Simulation summary

When the gas-phase dissociative ionization e⁻ + PtCl2 → PtCl⁺ + Cl + 2 e⁻ is calculated with r2SCAN-D4//ωB97X-D3(BJ) (remark: not checked against measurements), the thermodynamic energy threshold E$_{thr}$ at 0 K is 13.49 eV.
When H/In$_{2}$O$_{3}$(111) (bixbyite, 6.8 atoms nm⁻² adsorbed on the clean surface) (lateral cell area of 1.78 nm²) is calculated with r2SCAN+rVV10 (remark: a rebuilt layer, which a real surface needn't reach; electrons probably enter the slab's conduction band, so it's sensitive to the cell and method; from a provisional projection), the initial mean ICOHP of intact O–In backbonds, surface O later bonded to 1 added H is -4.18 eV and the ICOHP_avg,after of retained O–In back bonds for surface O coordinated by 1 added H is -2.86 eV.
When the gas-phase reaction TeH(vinyl) → Te + C2H4 is calculated with r2SCAN-D4//PBE0-D3(BJ) (remark: not checked against measurements; the products need a change of spin), the one-step activation enthalpy at 298 K is 116.7 kJ mol⁻¹.
When gaseous Fe(C2H4)(CO)3 (name: tricarbonyl(ethylene)iron) is calculated with binary-encounter-Bethe (BEB) theory on Hartree-Fock orbitals with an ωB97M-V threshold (remark: not checked against measurements; Hartree-Fock's electronic state may differ from DFT's; a ground state's spin is unsure), the Maxwellian electron-impact ionization rate coefficient at T$_{e}$ = 2 eV is 6.3e-16 m³/s, the Maxwellian electron-impact ionization rate coefficient at T$_{e}$ = 3 eV is 3.4e-15 m³/s, the Maxwellian electron-impact ionization rate coefficient at T$_{e}$ = 5 eV is 1.8e-14 m³/s and the Maxwellian electron-impact ionization rate coefficient at T$_{e}$ = 10 eV is 9.1e-14 m³/s.
When MoI4 adsorbed on Si-terminated tetragonal MoSi2(112) is calculated with RPBE//rev-vdW-DF2 (remark: the same calculation in rev-vdW-DF2 missed its lab check on binding energies; some starts fell apart, so it may be short-lived), the ΔG$_{ads}$ (harmonic approximation, 200 °C, 10 Pa) is -0.20 eV, the ΔG$_{ads}$ (harmonic approximation, 300 °C, 10 Pa) is 0.10 eV and the ΔG$_{ads}$ (harmonic approximation, 400 °C, 10 Pa) is 0.39 eV.
We ran transition-state theory on optB88-vdW//r2SCAN+rVV10 (no better than guessing on published processes) on the initial uptake of (2,4-dimethylpentadienyl)(ethylcyclopentadienyl)ruthenium with no inhibitor on bare Ru(0001) vs. a-Al$_{2}$O$_{3}$ (7.2 OH/nm²) (P$_{prec}$ = 10 Pa) (remark: r2SCAN+rVV10 missed its lab check on sticking probabilities; first steps on ideal surfaces, not a film's selectivity; one patch of a glass that a learned potential made; the slab has a lower form; this approach missed its lab check on selectivity; uptake on Ru(0001) may be too high) and found that its log10 of the Ru(0001)/Al$_{2}$O$_{3}$ uptake rate ratio at 250 °C is 5.4 and its log10 of the Ru(0001)/Al$_{2}$O$_{3}$ uptake rate ratio at 350 °C is 5.6.
When polar orthorhombic (Pca21) ZrO2 with Si on 6.25% of the cation sites ((001) film at -3% biaxial strain, one quasi-random Zr30Si2O64 cell, uniform polarization reversal with the polar and spacer layers swapping roles) is calculated with r2SCAN+rVV10 (remark: not checked against measurements), the polarisation switching barrier is 47.5 meV per formula unit, the energy offset of the reversed-polarization state from the starting state, without dopant migration is 0.0 meV per formula unit and the ½ΔP on switching, c-axis component is 56.7 μC cm⁻².
We ran r2SCAN on interstitial O in amorphous In-Ga-Zn oxide (In:Ga:Zn = 5:1:6) (at a site where it rests at charge 0 as a peroxide ion, with O bonded to Zn at 2.00 Å, In at 2.18 Å, and O bonded to Zn at 2.05 Å, In at 2.20 Å, In at 2.34 Å) (remark: a learned potential made the glass; not checked against measurements, and a related check on crystals missed; one site in one model; includes a lasting rearrangement of the glass) and found that its charge-state transition level (0/−2) referenced to the VBM is 0.39 eV.
We ran ωB97M-V//ωB97X-D3(BJ) on the gas-phase dissociative ionization e⁻ + BH(OH2) → B(OH2)⁺ + H + 2 e⁻ (remark: not checked against measurements; a structure keeps a stray imaginary mode; the neutral has a lower form) and found that its thermodynamic energy threshold E$_{thr}$ at 0 K is 9.76 eV.
We ran r2SCAN on cubic GaAs (gallium(III) arsenide) [F-43m, cubic] (pure shear stress on the (001) plane in the [100] direction) and found that its length of the most stretched Ga–As bond at 0% shear strain is 2.455 Å, its length of the most stretched Ga–As bond at 1.4% shear strain is 2.461 Å, its length of the most stretched Ga–As bond at 3.5% shear strain is 2.470 Å, its length of the most stretched Ga–As bond at 7% shear strain is 2.486 Å, its length of the most stretched Ga–As bond at 10.5% shear strain is 2.504 Å and its length of the most stretched Ga–As bond at 14% shear strain is 2.524 Å.
We ran RPA+rSE@PBEsol//r2SCAN+rVV10 on NH$_{3}$ adsorbed on hydroxylated m-HfO$_{2}$(-111), 2.3 terminal + 2.3 bridging OH nm⁻² (molecular adsorption, coverage 0.76 nm⁻²) (remark: not checked against measurements) and found that its ΔE$_{ads}$ (negative means binding) is -1.46 eV.
We ran ωB97M-V/C-PCM//B3LYP-D4 on the aqueous cleavage of the Si-O bond of SiF3-OSiH3 (a cluster model of SiO2) by OH⁻ with N(CH3)4⁺ (3 further explicit waters, etchant at 1 mol/L, its parts already together, associative path) (remark: this method missed its lab check) and found that its complexation free energy at 25 °C (reactant complex minus separated reactants) is 37.4 kJ mol⁻¹, its Gibbs free energy of the first intermediate (adduct) relative to the separated reactants at 25 °C is -91.3 kJ mol⁻¹, its ΔG(separated reactants → transition state 2) for forming the Si–O bond at 25 °C is -58.3 kJ mol⁻¹, its Gibbs free energy of the second intermediate (adduct) relative to the separated reactants at 25 °C is -66.8 kJ mol⁻¹, its Gibbs energy ΔG of transition state 3 (involving 2 hydrogen transfers) at 25 °C referenced to the reactants at infinite separation is -20.0 kJ mol⁻¹ and its G(INT3, adduct) − G(separated reactants) at 25 °C is -43.5 kJ mol⁻¹.
When cubic GaP (gallium(III) phosphide) [F-43m, cubic] (under uniaxial tension along [100], all other stress components relaxed) is calculated with r2SCAN, the ε$_{trans}$ along [010] at ε$_{axial}$ = +30% is -4.4 %, the ε$_{trans}$ along [010] at ε$_{axial}$ = +32.5% is -4.8 %, the ε$_{trans}$ along [010] at ε$_{axial}$ = +35% is -5.2 % and the ε$_{trans}$ along [010] at ε$_{axial}$ = +37.5% is -5.9 %.
We ran r2SCAN-D4/SMD//B3LYP-D4 on the aqueous cleavage of the Si-Cl bond of Si(SiH3)3-Cl (a cluster model of silicon after a halogen's etch) by HO2⁻ (keeping its O-O bond) (microsolvated by 3 extra waters, 1 mol/L etchant, associative route) (remark: this method missed its lab check; the change with temperature is unreliable; rough, as its top isn't a saddle) and found that its log10 of the Eyring rate constant per bond (s⁻¹) at 80 °C and 1 M etchant is 6.0.
When O-atom loss on electron ionization of gaseous HfOI (products: HfI⁺ + O + 2 e⁻) is calculated with B2GP-PLYP-D3(BJ)//ωB97X-D3(BJ) (remark: not checked against measurements), the thermodynamic energy threshold E$_{thr}$ at 0 K is 14.58 eV.
We ran harmonic transition-state theory on optB88-vdW//rev-vdW-DF2 on CH$_{2}$CH* → CH$_{2}$* + CH* on Al-terminated γ-TiAl(110) (remark: the same calculation in rev-vdW-DF2 missed its lab check on barriers) and found that its log10(k$_{1}$/s⁻¹), forward step, T = 200 °C is 4.8, its log10(k$_{1}$/s⁻¹), forward step, T = 300 °C is 6.3, its log10(k$_{1}$/s⁻¹), forward step, T = 400 °C is 7.4 and its log10 k$_{b}$ (s⁻¹ per site, unit coverages) at 300 °C is -1.1.
We ran RPBE on N at the coincidence interface of Rh(111) with O-terminated α-quartz SiO2(0001) (one solute atom per 0.81 nm², matched at 13:4 surface cells, rotated by 13.9°, SiO2 strained by -1.5% and -1.5%) (remark: the same calculation in r2SCAN missed its lab check; an idealized interface, with no sites tried inside the SiO2; the fracture surfaces are metastable; the bare oxygen-rich face may have a lower form) and found that its Rice-Wang strengthening energy per solute atom (positive = strengthening, negative = embrittling), solute remaining on the Rh surface is -1.25 eV.
When wurtzite-structure AlN containing 8.33 at.% zinc and 8.33 at.% titanium relative to total cations (film orientation (0001), +1% biaxial strain, Al$_{40}$Zn$_{4}$Ti$_{4}$N$_{48}$ simulation cell, one quasi-random structure) is calculated with r2SCAN (remark: not checked against measurements), the c-axis longitudinal speed of sound under open-circuit conditions is 9.79 km s⁻¹.
When polar orthorhombic (Pca21) ZrO2 with Dy on 18.8% of the cation sites and compensating vacancies on 4.69% of the O sites (stress-free, one quasi-random Zr26Dy6O61 cell) is calculated with PBEsol (remark: not checked against measurements; the polar phase is strongly distorted; a more distorted form of the stress-free polar phase is lower), the a-axis lattice parameter is 5.231 Å, the lattice parameter b is 5.120 Å and the lattice parameter c is 5.155 Å.
We ran r2SCAN+rVV10 on PhSH adsorbed on W(110), with half a layer of O in threefold hollows (2×1) (molecular adsorption, coverage 0.88 nm⁻²) (remark: not checked against measurements) and found that its ΔE$_{ads}$ (negative means binding) is -1.33 eV.
We ran B2GP-PLYP-D3(BJ)//ωB97X-D3(BJ) on gaseous ZrCl3(dmp) (name: trichloro(3-dimethylaminopropyl)zirconium) (remark: not checked against measurements) and found that its IE_v is 9.08 eV, its IP_ad is 7.88 eV, its vertical electron affinity is 0.24 eV, its AEA is 0.71 eV and its VDE of the anion is 1.09 eV.
We ran ωB97M-V//ωB97X-D3(BJ) on gaseous NiO (name: nickel monoxide) and found that its cation energy change on optimisation from the neutral molecule's geometry is 0.00 eV.
When a Ga atom (bonded to 4 O; 3.71 Å from the defect) at an O vacancy holding one H (charge +1; as H on metal; the missing O was bonded to 3 In; nearest metals In at 2.0 Å, In at 2.3 Å, In at 2.5 Å, Zn at 3.6 Å and In at 3.7 Å) in a-InGaZnO (In:Ga:Zn = 3:1:2) is calculated with HSE06 on r2SCAN geometries (remark: such values missed their lab check; a learned potential made the glass), the gallium-71 quadrupolar coupling C_Q is 11.9 MHz.
When Ta at the Cu(111)/TaN(0001) coincidence interface with N-terminated WC-type TaN (area per solute 0.66 nm², supercell with 4:3 surface cells, rotation angle 30°, in-plane strains in TaN of -0.6% and -0.6%) is calculated with RPBE (remark: not checked against measurements; an idealized interface, with no sites tried inside the TaN; the two sides sheared, so it depends on the coverage), the solute segregation energy to the lowest-energy site from a substitutional site in bulk Cu (negative if bound) is -3.02 eV.
We ran r2SCAN on a free-standing (001) slab, 0.59 nm thick, of tetragonal NbAs (niobium arsenide) [I4$_{1}$md, tetragonal] (4 atomic layers thick, inequivalent surfaces, Nb-terminated top covered by an ordered nitrogen overlayer at 8.3 atoms nm⁻²) and found that its z(N) − z(highest film atom) is 0.96 Å and its shortest N(ads)–Nb interatomic distance is 1.98 Å.
We ran r2SCAN on half-Heusler SnInLi (geometry optimized at the r²SCAN level) (remark: its Fermi surface is small, so slight doping could change this greatly) and found that its average Fermi velocity is 5.87 ×10⁵ m/s.
When the N_O defect in a-In-Ga-Zn-O with a cation ratio of In:Ga:Zn = 1:1:2 (mean of the values at the individual sites) is calculated with HSE06 (remark: a learned potential made the glass; not checked against measurements, and a related check on crystals missed), the charge-state transition level (+1/−1) referenced to the VBM is 1.45 eV.
We ran a collision-limit estimate on PBE0-D3(BJ) with Lindemann falloff on the gas-phase reaction RhCp(CO)2 → RhCp(CO) + CO (remark: not checked against measurements; a ground state's spin is unsure) and found that its log10 of the upper-bound first-order rate constant (s⁻¹) at 300 °C under 100 Pa of N$_{2}$ is -3.7.
We ran PBEsol on Ag_3 on O-terminated TiN(111), O filling every site of the next N layer (before reaction with the surface) (remark: the same calculation in r2SCAN+rVV10 missed its lab check; an idealized termination) and found that its energy of the heaped or upright form less the flat-lying form is -0.45 eV.
We ran rev-vdW-DF2 on the reaction Hhfac* → hfac* + H* on Ir(211) (Hhfac: hexafluoroacetylacetone (enol), hfac: hexafluoroacetylacetonate) (remark: not checked against measurements) and found that its reaction energy with each species adsorbed separately is -0.41 eV.
We ran RPBE//r2SCAN+rVV10 on the etch step (*O)3Si(OH) + HCOOH(g) → (*O)2Si(OCHO)(OH) + *OH (HCOOH breaking the Si-O back bond) on a-SiO$_{2}$ surface with OH coverage of 4.1 nm⁻² (at the Si atom initially coordinated to four O atoms at 1.59, 1.62, 1.64 and 1.65 Å, breaking the 1.62 Å bond, 1.45 nm² supercell) (remark: not checked against measurements; one patch of a glass that a learned potential made; one site of one small amorphous model; the surface is metastable, as it has a lower form) and found that its E$_{ads}$ = E(surface + reactant) − E(surface) − E(reactant) is -0.30 eV, its energy of the product state with respect to the non-interacting reactants is 1.15 eV and its net energy change from non-interacting reactants to product at the preferred site among those tested is -0.32 eV.
We ran r2SCAN on an O atom (bonded to 2 In and 2 Zn; 3.01 Å from the defect) at interstitial H (charge +1; as a hydroxyl; nearest metals Zn at 2.5 Å, Zn at 2.6 Å, In at 2.8 Å, Zn at 2.9 Å and Zn at 3.0 Å) in amorphous In-Ga-Zn oxide (In:Ga:Zn = 2:1:2) (remark: such values missed their lab check; a learned potential made the glass) and found that its ¹⁷O NMR quadrupolar coupling parameter C_Q is 3.46 MHz and its electric field gradient asymmetry parameter is 0.47.